Calculated properties

With scalar-relativistic r²SCAN, we obtain for an isolated system of one neutral sulfur atom and one neutral arsenic atom (lowest-energy electronic state found) a highest occupied orbital energy (0.2 Å apart) of -4.34 eV, a highest occupied orbital energy (0.25 Å apart) of -4.51 eV, a highest occupied orbital energy (0.3 Å apart) of -4.53 eV, a highest occupied orbital energy (0.35 Å apart) of -4.39 eV, a highest occupied orbital energy (0.4 Å apart) of -3.11 eV and a highest occupied orbital energy (0.45 Å apart) of -2.82 eV.
With scalar-relativistic r²SCAN, we obtain for an isolated pair of neutral Mg and Al atoms (lowest electronic state found) a highest occupied orbital energy (2.4 Å apart) of -3.81 eV and a highest occupied orbital energy (2.6 Å apart) of -3.63 eV.
With scalar-relativistic r²SCAN, we obtain for an isolated system of one neutral oxygen atom and one neutral krypton atom (lowest-energy electronic state found) a highest occupied orbital energy (0.45 Å apart) of -4.14 eV, a highest occupied orbital energy (0.5 Å apart) of -3.83 eV, a highest occupied orbital energy (0.6 Å apart) of -4.65 eV, a highest occupied orbital energy (0.7 Å apart) of -5.24 eV, a highest occupied orbital energy (0.8 Å apart) of -4.99 eV and a highest occupied orbital energy (0.9 Å apart) of -5.07 eV.
Calculations on an isolated system of one neutral beryllium atom and one neutral potassium atom (lowest-energy electronic state found) with scalar-relativistic r²SCAN yield a highest occupied orbital energy (0.3 Å apart) of -3.10 eV, a highest occupied orbital energy (0.35 Å apart) of -3.06 eV, a highest occupied orbital energy (0.4 Å apart) of -3.05 eV, a highest occupied orbital energy (0.45 Å apart) of -3.09 eV, a highest occupied orbital energy (0.5 Å apart) of -3.24 eV and a highest occupied orbital energy (0.6 Å apart) of -3.89 eV.
Calculations on an isolated system of one neutral antimony atom and one neutral mercury atom (lowest-energy electronic state found) with scalar-relativistic r²SCAN yield a highest occupied orbital energy (0.4 Å apart) of -3.94 eV, a highest occupied orbital energy (0.45 Å apart) of -2.88 eV, a highest occupied orbital energy (0.5 Å apart) of -2.65 eV, a highest occupied orbital energy (0.6 Å apart) of -2.85 eV, a highest occupied orbital energy (0.7 Å apart) of -2.37 eV and a highest occupied orbital energy (0.8 Å apart) of -1.73 eV.
With scalar-relativistic r²SCAN, we obtain for an isolated system of one neutral calcium atom and one neutral bromine atom (lowest-energy electronic state found) a highest occupied orbital energy (0.6 Å apart) of -4.37 eV, a highest occupied orbital energy (0.7 Å apart) of -4.50 eV, a highest occupied orbital energy (0.8 Å apart) of -2.97 eV, a highest occupied orbital energy (0.9 Å apart) of -1.89 eV, a highest occupied orbital energy (1 Å apart) of -3.09 eV and a highest occupied orbital energy (1.1 Å apart) of -2.51 eV.
Calculations on an isolated system of one neutral lithium atom and one neutral rhodium atom (lowest-energy electronic state found) with scalar-relativistic r²SCAN yield a highest occupied orbital energy (0.8 Å apart) of -5.61 eV, a highest occupied orbital energy (0.9 Å apart) of -5.21 eV, a highest occupied orbital energy (1 Å apart) of -4.78 eV, a highest occupied orbital energy (1.1 Å apart) of -4.36 eV, a highest occupied orbital energy (1.2 Å apart) of -4.00 eV and a highest occupied orbital energy (1.3 Å apart) of -3.67 eV.
With scalar-relativistic r²SCAN, we obtain for an isolated pair of neutral Cl and Bi atoms (lowest electronic state found) a highest occupied orbital energy (2.2 Å apart) of -5.13 eV.
With scalar-relativistic r²SCAN, we obtain for an isolated pair of neutral Be and P atoms (lowest electronic state found) a highest occupied orbital energy (0.7 Å apart) of -6.24 eV, a highest occupied orbital energy (0.8 Å apart) of -6.00 eV, a highest occupied orbital energy (0.9 Å apart) of -5.94 eV, a highest occupied orbital energy (1 Å apart) of -6.04 eV, a highest occupied orbital energy (1.1 Å apart) of -6.29 eV and a highest occupied orbital energy (1.2 Å apart) of -6.31 eV.
Calculations on an isolated neutral Al–Al atom pair (lowest-energy electronic state found) with scalar-relativistic r²SCAN yield a highest occupied orbital energy (0.35 Å apart) of -5.62 eV, a highest occupied orbital energy (0.4 Å apart) of -6.05 eV, a highest occupied orbital energy (0.45 Å apart) of -6.42 eV, a highest occupied orbital energy (0.5 Å apart) of -6.92 eV, a highest occupied orbital energy (0.6 Å apart) of -5.91 eV and a highest occupied orbital energy (0.7 Å apart) of -5.64 eV.
Calculations on an isolated system of one neutral chromium atom and one neutral mercury atom (lowest-energy electronic state found) with scalar-relativistic r²SCAN yield a highest occupied orbital energy (1.3 Å apart) of -4.31 eV, a highest occupied orbital energy (1.4 Å apart) of -3.83 eV, a highest occupied orbital energy (1.5 Å apart) of -3.47 eV, a highest occupied orbital energy (1.6 Å apart) of -3.20 eV, a highest occupied orbital energy (1.8 Å apart) of -3.57 eV and a highest occupied orbital energy (2 Å apart) of -3.80 eV.
With scalar-relativistic r²SCAN, we obtain for an isolated system of one neutral tellurium atom and one neutral iridium atom (lowest-energy electronic state found) a highest occupied orbital energy (1.5 Å apart) of -4.45 eV, a highest occupied orbital energy (1.6 Å apart) of -4.44 eV, a highest occupied orbital energy (1.8 Å apart) of -4.63 eV, a highest occupied orbital energy (2 Å apart) of -5.36 eV and a highest occupied orbital energy (2.2 Å apart) of -5.59 eV.
Calculations on an isolated system of one neutral lithium atom and one neutral silicon atom (lowest-energy electronic state found) with scalar-relativistic r²SCAN yield a highest occupied orbital energy (0.25 Å apart) of -7.28 eV, a highest occupied orbital energy (0.3 Å apart) of -6.70 eV, a highest occupied orbital energy (0.35 Å apart) of -5.85 eV, a highest occupied orbital energy (0.4 Å apart) of -5.45 eV, a highest occupied orbital energy (0.45 Å apart) of -5.33 eV and a highest occupied orbital energy (0.5 Å apart) of -5.29 eV.
Calculations on an isolated system of one neutral phosphorus atom and one neutral mercury atom (lowest-energy electronic state found) with scalar-relativistic r²SCAN yield a highest occupied orbital energy (0.25 Å apart) of -3.79 eV, a highest occupied orbital energy (0.3 Å apart) of -3.74 eV, a highest occupied orbital energy (0.35 Å apart) of -3.04 eV, a highest occupied orbital energy (0.4 Å apart) of -2.54 eV, a highest occupied orbital energy (0.45 Å apart) of -2.23 eV and a highest occupied orbital energy (0.5 Å apart) of -2.06 eV.
With scalar-relativistic r²SCAN, we obtain for an isolated system of one neutral scandium atom and one neutral iron atom (lowest-energy electronic state found) a highest occupied orbital energy (0.5 Å apart) of -3.52 eV, a highest occupied orbital energy (0.6 Å apart) of -3.09 eV, a highest occupied orbital energy (0.7 Å apart) of -3.28 eV, a highest occupied orbital energy (0.8 Å apart) of -3.21 eV, a highest occupied orbital energy (0.9 Å apart) of -3.18 eV and a highest occupied orbital energy (1 Å apart) of -3.10 eV.
With scalar-relativistic r²SCAN, we obtain for an isolated system of one neutral strontium atom and one neutral tungsten atom (lowest-energy electronic state found) a highest occupied orbital energy (0.35 Å apart) of -2.97 eV, a highest occupied orbital energy (0.4 Å apart) of -5.01 eV, a highest occupied orbital energy (0.45 Å apart) of -5.91 eV, a highest occupied orbital energy (0.5 Å apart) of -6.17 eV, a highest occupied orbital energy (0.6 Å apart) of -6.05 eV and a highest occupied orbital energy (0.7 Å apart) of -5.81 eV.